According to GGA-PBE, a two-dimensional (2D) nanosheet of Tl2ClI (+3% biaxial strain in its plane) has a computed E_g (direct) of 2.488 eV.
At the MACE-MPA-0 (machine-learned potential) level, Li4Zn2SiGeO8 (No. 6) shows a formation energy per atom of -2.22 eV/atom.